Computed values

When K5Bi2Sb2 (C2/m) is calculated with r2SCAN+rVV10, the average volume per atom is 40.1 Å³/atom.

We ran r2SCAN+D4 on Ga₂Se₅ (#12) and found that its average volume per atom is 25.1 Å³/atom.